According to r²SCAN+rVV10, the Al(100) surface carrying 3.1 adsorbed fluorine atoms per nm², with no termination before adsorption (1.27 nm² cell) (remark: a rebuilt layer, which a real surface needn't reach) has a mean Bader charge before the modification (surface Al bonded to 1 F of the added atoms) of 0.00 e, a mean Bader charge after the modification (surface Al bonded to 1 F of the added atoms) of 0.36 e, a mean length of the intact back bonds to Al before the modification (surface Al bonded to 1 F of the added atoms) of 2.842 Å and a mean length of the intact back bonds to Al after the modification (surface Al bonded to 1 F of the added atoms) of 2.843 Å.

According to ωB97M-V//ωB97X-D3(BJ), the gas-phase electron-impact dissociative ionization IrO2F + e⁻ → F⁺ + IrO2 + 2e⁻ (remark: not checked against measurements) has a thermochemical threshold energy at 0 K of 21.37 eV.

At the rev-vdW-DF2 level, the reaction SiHBr3* → SiHBr2* + Br* on Si-terminated TaSi2(10-12) (remark: this method missed its lab check; a lower path, on which other bonds change too, may exist) shows an activation barrier from the adsorbed reactant of 0.33 eV and an energy of the transition state relative to the gas-phase reactant of -0.17 eV.

At the r²SCAN+rVV10 level, N in place of O at the 180° domain wall on (010) in polar orthorhombic (Pca21) Hf0.5Zr0.5O2 (with the tetragonal pattern reversed and the polar layers in register, which is locally Pbca, cations ordered in planes that alternate along c, at +1% biaxial strain across the polar axis, charge -1, defect at (0.25, 0.25, 0.25) of the non-polar parent's cell, 4-fold O site, one defect per 53 Å² of wall) (remark: not checked against measurements; uncorrected for its images' field, which can attract the wall) shows a binding energy to the wall (positive if they attract) of 0.021 eV and a size of its energy difference between the two domains of 0.005 eV.

At the r²SCAN+rVV10 level, K/1H-WSe2 monolayer with one upper-face Se monovacancy (one K atom, no substrate) (where it lands from above) (remark: this method missed its lab check) shows a height above the sheet's mid-plane of 3.30 Å.

According to scalar-relativistic r²SCAN, a single gas-phase pair of neutral F and Zr atoms (lowest electronic state found) has a highest occupied orbital energy (1.6 Å apart) of -2.85 eV.

At the LDA level, monoclinic (P21/c) HfO2 with Sc on 12.5% of the cation sites and F on 6.25% of the anion sites (stress-free, one quasi-random Hf28Sc4O60F4 cell) (remark: not checked against measurements) shows an energy relative to the polar Pca21 phase of -48.5 meV per formula unit.

At the r2SCAN level, wurtzite GaN with Sc on 25% of the cation sites, with the dopants filling adjacent basal planes in turn (stress-free, Ga36Sc12N48 cell) (remark: not checked against measurements) shows an electromechanical coupling kt² of 1.7 %.

According to RPBE//rev-vdW-DF2, HI(a) + O(a) → OH(a) + I(a) on Ru(0001) has an activation barrier from the separately adsorbed reactants of 0.07 eV.

At the r²SCAN+rVV10//rev-vdW-DF2 level, Ta(NH3)Cl* → TaCl* + NH3* on TaN(10-11) (ε phase, N-term.) (remark: the same calculation in rev-vdW-DF2 missed its lab check) shows an activation barrier from the adsorbed reactant of 0.55 eV.

According to r²SCAN+rVV10, the reaction BuNH2 → C4H10N* + H* (by N-H scission; BuNH2 = butylamine) on clean (111) surface of copper (0.88 nm² cell) (remark: this method missed its lab check on barriers) has an activation barrier (from the adsorbed state) of 1.63 eV and a transition-state energy (relative to the separated reactants) of 0.40 eV.

At the detailed balance with unit sticking on rev-vdW-DF2 level, surface-bound Al(N(CH3)2)F2 on RhAl (110), Al/Rh-terminated (remark: this method missed its lab check on binding energies) shows a log10 of the desorption rate constant in s⁻¹ (200 °C) of -6.6, a log10 of the desorption rate constant in s⁻¹ (300 °C) of -2.3 and a log10 of the desorption rate constant in s⁻¹ (400 °C) of 0.7.

At the transition-state theory on ωB97M-V//r²SCAN+rVV10 level, MoO2Cl2 adsorbed on a full inhibitor layer of HCOOH (bound by HCOOH + NH2* → CHO2* + NH3; 4.3 per nm²), less one molecule per cell, on NH2/NH-terminated amorphous Si3N4 (4.3 NH2/nm², 4.3 NH/nm²) (1.16 nm² cell, gas at 10 Pa) (remark: not checked against measurements; one patch of a glass that a learned potential made; the slab has a lower form; with estimated vibrations) shows a log10 of the equilibrium fractional coverage by the intact molecule, ignoring reactions (400 °C) of -3.4.

At the r2SCAN level, an In atom (bonded to 6 O; 2.70 Å from the defect) at interstitial H (charge +1; as a hydroxyl; nearest metals In at 2.5 Å, In at 2.7 Å, In at 2.7 Å, In at 2.7 Å and Zn at 2.7 Å) in non-crystalline In–Ga–Zn oxide with [In]:[Ga]:[Zn] = 2:2:1 (remark: not checked against measurements; a learned potential made the glass; includes a lasting rearrangement of the glass; without the cell's charged background, about 0.2 eV higher per unit of positive charge; with the core hole its sign may differ) shows an initial-state In 1s binding-energy shift (relative to its element's mean in the defect-free film) of -0.30 eV and an initial-state In 1s binding-energy shift (relative to the same atom without the defect) of -0.15 eV.

According to PBEsol, N at the Σ11 (332)[1-10] symmetric tilt grain boundary in bcc Mo (1.07 solute atoms per nm²) (remark: the same calculation in r2SCAN missed its lab check) has a segregation energy from its most stable site in bulk Mo (negative if bound) (most stable site) of -2.26 eV.

According to DD-PBE0 on HSE06 geometries, a B–vacancy defect pair (B_Si–V_Si) in zinc-blende SiGe (an ordered alloy, charge -1, spin 1, about Cs symmetry, nucleus: Si with 4 Ge at 2.40 to 2.43 Å, 5.74 Å from the atom with the most spin, mean of 2 alike) (remark: the isotropic part lacks core polarization) has an isotropic ²⁹Si hyperfine coupling a of -12.2 MHz and an axial ²⁹Si hyperfine coupling b (A∥ = a + 2b) of -3.11 MHz.

At the HSE06 level, C on Ge's site in diamond-cubic Ge (Fd-3m) (with the pure elements as reservoirs) (remark: an unsure finite-size correction; not checked against measurements) shows a formation energy with Fermi level in mid gap of 2.65 eV, a most stable charge with Fermi level in mid gap of 0.00 e and a formation energy with Fermi level at valence band top (charge 0) of 2.65 eV.

At the PBE0-D3(BJ)/SMD//B3LYP-D4 level, the aqueous SiH(SiH3)2–Br + H2O reaction (Si–Br cleavage, cluster model of Si following a halogen etch) (3 further explicit waters, in pure water, an alternative to the lowest path found, direct path with no adduct) (remark: this method missed its lab check; rough, as a constrained structure stands in for a saddle) shows a Gibbs energy barrier at 25 °C (largest rise from the reactants or any minimum reached first) of 26.1 kJ/mol.

At the ωB97X-D3(BJ) level, gaseous SiCl2(NEtMe)⁻ (singlet, anion of: dichloro(ethylmethylamido)silicon) shows a Hirshfeld charge on the Si atom of -0.01 e, a least positive Hirshfeld charge on one Cl atom of -0.35 e, a most positive Hirshfeld charge on one Cl atom of -0.32 e and a Hirshfeld charge on the ethylmethylamido ligand of -0.33 e.

According to PBE0-D3(BJ)/SMD//B3LYP-D4, the aqueous cleavage of the Si-O bond of Si(CH3)(OH)2-OSiH3 (a cluster model of a low-k organosilicate) by NH2OH (by its O) (3 further explicit waters, etchant at 1 mol/L, associative path) (remark: this method missed its lab check) has a Gibbs energy barrier at 25 °C (largest rise from the reactants or any minimum reached first) of 95.3 kJ/mol and a log10 of the Eyring rate per bond in s⁻¹ (25 °C, 1 mol/L of etchant) of -3.9.

At the HSE06 level, a F substitutional on S (F_S) in 3R-molybdenum disulfide (on the 3a site with 3 Mo neighbours at a mean 2.40 Å) (remark: a charge may not be stable; this method missed its lab check) shows a transition level above valence band (0/-1) of 1.25 eV and a transition level below conduction band (0/-1) of 0.09 eV.

According to optB88-vdW on rev-vdW-DF2 geometries, an ordered monolayer of the thiol C11H24S (R-SH → RS* + H*, R = undecyl, H* on a surface anion) on pristine α-Al2O3(0001) (3.41 molecules per nm², 2 per cell) (remark: this kind of calculation missed its lab check; such changes were mostly too negative) has a change in work function on coating (the step in the vacuum level, with no band bending) of 0.94 eV.

According to r²SCAN + Boltzmann transport (3- and 4-phonon and isotope scattering), ZB indium phosphide (remark: only informally compared with measurements) has a lattice thermal conductivity at 300 K (free paths limited by boundaries to 20 nm) of 5.04 W/(m K), a lattice thermal conductivity at 300 K (free paths limited by boundaries to 100 nm) of 14.2 W/(m K) and a lattice thermal conductivity at 300 K (free paths limited by boundaries to 1000 nm) of 36.8 W/(m K).

At the TASK level, pseudomorphically strained Al0.25Ga0.75As layer on GaAs(001) (interface 1) (remark: the alloy is an ordered stand-in; not checked against measurements) shows a conduction band offset (CBM of Al0.25Ga0.75As less that of GaAs) of 0.20 eV.